We ran PET-OMAD-S (machine-learned potential) on Nb10SnPb [C2/m] and found that its softest optical mode frequency at q = 0 (negative if unstable) is 67.32 cm^-1.
We ran r2SCAN on sodium bismuth disulfide [R-3m] and found that its softest optical mode frequency at q = 0 (negative if unstable) is 78.30 cm^-1, its orientationally averaged electronic relative permittivity εr,∞ is 7.621 and its n_avg (long-wavelength limit, mean over directions) is 2.761.
We ran PBEsol on Pd2AuCu2 [C2/m] and found that its formation energy from the elements is -0.10 eV/atom.
We ran SevenNet-l3i5 (machine-learned potential) on KRb2TeF [P4/mmm] and found that its formation energy from the elements is -1.69 eV/atom.
We ran PET-OMat-S+D3(BJ) (machine-learned potential) on AgCuAl2S4 [I-42m] and found that its average volume per atom is 19.3 Å³/atom.
When titanium(IV) selenide [P6_3mc] (-1.6% biaxial strain in the (0001) plane) is calculated with HSE06+D3(BJ) (remark: without LO-TO splitting), the highest-frequency Γ mode without LO–TO splitting is 364 cm^-1.
When V2WMoSi4 [Pmm2] is calculated with PBEsol, the K0 is 197 GPa.
We ran r2SCAN on ordered Li2Sn0.5Si0.5S3 [Cm] and found that its softest optical mode frequency at q = 0 (negative if unstable) is 80.83 cm^-1.